Within r²SCAN, the CaAl2Si2-type BaCd$_{2}$As$_{2}$ (10-11) surface (10.4-Å-thick slab) is found to have a specific surface energy of 0.73 J m⁻².
Within GGA-PBEsol, the (100) surface plane of cuprostibite (dicopper antimonide) (7.9-Å-thick slab) is found to have a specific surface energy of 1.00 J m⁻².